{"formula": "Sc₄RhCu₂Ga(101̄0) surface", "sg": "R3̄m", "case": "4.0 Å film", "xc": "SG4", "remark": "doubtful: it includes the strain energy of another functional's geometry", "surface energy [J m⁻²]": 1.7}
{"formula": "La₃IrPd₂Sn₃(101̄0) surface", "sg": "P6̄2m", "case": "19.6 Å film", "xc": "GGA-PBEsol", "surface energy [J m⁻²]": 1.2}
{"formula": "MoPt₂Ag(110) surface", "sg": "P4/mmm", "case": "7.9 Å film", "xc": "PET-MAD-S 1.6 (machine-learned potential)", "surface energy [J m⁻²]": 2.1}
{"formula": "Ca₂Mg₃La(110) surface", "sg": "P4/mmm", "case": "11.0 Å film", "xc": "GGA-PBEsol", "surface energy [J m⁻²]": 0.7}
{"formula": "IrCu₃(112̄0) surface", "sg": "R3̄m", "case": "5.2 Å film", "xc": "MACE-MPA-0 (machine-learned potential)", "surface energy [J m⁻²]": 1.8}
{"formula": "fluorite-type titanium(II) hydride(111) surface", "case": "7.6 Å film", "xc": "LDA", "remark": "doubtful: it includes the strain energy of another functional's geometry", "surface energy [J m⁻²]": 1.8}
{"formula": "CsGaBiH", "sg": "P3m1", "case": "(11-20) surface, 13.6 Å film", "xc": "GGA-PBEsol", "surface energy [J m⁻²]": 0.3}
{"formula": "AgInSe2", "sg": "Pna21", "case": "(010) surface, 8.5 Å film", "xc": "GGA-PBEsol", "surface energy [J m⁻²]": 0.3}
{"formula": "Ag₂HgGeSe₃Te(010) surface", "sg": "Cm", "case": "4.2 Å film", "xc": "MS0", "remark": "doubtful: it includes the strain energy of another functional's geometry", "surface energy [J m⁻²]": 0.3}
{"formula": "HgBi₂(101̄0) surface", "sg": "P3̄m1", "case": "3.9 Å film", "xc": "HISS+SOC", "remark": "doubtful: it includes the strain energy of another functional's geometry", "surface energy [J m⁻²]": 0.2}
{"formula": "Pd₂Al(001) surface", "sg": "Pnma", "case": "15.6 Å film", "xc": "r²SCAN", "surface energy [J m⁻²]": 1.8}
{"formula": "HfNbAg(001) surface", "sg": "P4/nmm", "case": "9.6 Å film", "xc": "HSE", "remark": "doubtful: it includes the strain energy of another functional's geometry", "surface energy [J m⁻²]": 3.3}
{"formula": "AuSnSb₂(100) surface", "sg": "Cmmm", "case": "5.9 Å film", "xc": "LDA", "remark": "doubtful: it includes the strain energy of another functional's geometry", "surface energy [J m⁻²]": 0.5}
{"formula": "Mg₂Cd₃S₄Se(100) surface", "sg": "Imm2", "case": "8.2 Å film", "xc": "r²SCAN", "surface energy [J m⁻²]": 0.5}
{"formula": "SrNiGe₃(100) surface", "sg": "I4mm", "case": "4.3 Å film", "xc": "r²SCAN", "surface energy [J m⁻²]": 0.8}
{"formula": "NaGeBiTe3", "sg": "P3m1", "case": "(11-20) surface, 4.3 Å film", "xc": "GGA-PBEsol", "surface energy [J m⁻²]": 0.3}
{"formula": "Pb4SnS5", "sg": "R-3m", "case": "(11-20) surface, 6.2 Å film", "xc": "PET-OMat-S (machine-learned potential)", "surface energy [J m⁻²]": 0.4}
{"formula": "RaCa₂As₂(112̄0) surface", "sg": "P3̄m1", "case": "4.9 Å film", "xc": "HSE", "surface energy [J m⁻²]": 0.6}
{"formula": "TaFe(110) surface", "sg": "Pm3̄m", "case": "8.6 Å film", "xc": "PET-OMat-S (machine-learned potential)", "surface energy [J m⁻²]": 2.2}
{"formula": "Hf₂Nb₂C₃(001) surface", "sg": "C2/m", "case": "16.0 Å film", "xc": "rev-vdW-DF2", "remark": "doubtful: it includes the strain energy of another functional's geometry", "surface energy [J m⁻²]": 2.6}
{"formula": "MgC2", "sg": "P42/mnm", "case": "(100) surface, 15.7 Å film", "xc": "rev-vdW-DF2", "remark": "doubtful: it includes the strain energy of another functional's geometry", "surface energy [J m⁻²]": 1.3}
{"formula": "VPd₁₁(010) surface", "sg": "Cmmm", "case": "17.4 Å film", "xc": "r2SCAN+SOC", "remark": "doubtful: it includes the strain energy of another functional's geometry", "surface energy [J m⁻²]": 1.7}
{"formula": "FeCoSn₄(100) surface", "sg": "I422", "case": "6.3 Å film", "xc": "HSE", "remark": "doubtful: it includes the strain energy of another functional's geometry", "surface energy [J m⁻²]": 0.9}
{"formula": "CsAgBr₂(100) surface", "sg": "P4/nmm", "case": "10.4 Å film", "xc": "r2SCAN+rVV10", "surface energy [J m⁻²]": 0.3}